DFT results

crystal; space group; theory; calculated E_gap [eV]
triclinic CoMnB2O5; P-1; r²SCAN+U; 3.1